DFT results

| crystal | space group | system | theory | result |
|---|---|---|---|---|
| Li2B2O4(OH)4 | P21/c | (111) surface | r²SCAN+rVV10 | E<sub>surf</sub> 0.48 J m⁻² |
| BaCu6As2 | P4/mmm | - | r²SCAN+rVV10 | V/N 16.6 Å3/atom |